First-principles data

Calculations on a Ca2SiO4(001) slab (C2/c, monoclinic) (11.9-Å-thick slab) with HSE yield an electron affinity χ of 2.0 eV.

With MACE-MPA-0 (machine-learned potential), we obtain for Nb3CoRh2 (C2/m, monoclinic) a volume of 15 A^3/atom.

Calculations on a CeOsSi3(100) slab (I4mm, tetragonal) (8.3-Å-thick slab) with GGA-PBEsol yield a surface energy γ of 1.7 J/m².

Calculations on an IrAl3(100) slab (P4_2/mnm, tetragonal) (16.3-Å-thick slab) with v2-sregTM yield a WF of 4.6 eV.